Simulation summary

Q: What does r²SCAN give for C2 In1 Nb4 Sn1 (P-6m2, hexagonal)?
A: The elastic constant (C11) is 278 GPa, the elastic constant (C12) is 90.3 GPa, the elastic constant (C13) is 130 GPa, the elastic constant (C33) is 272 GPa and the elastic constant (C44) is 107 GPa.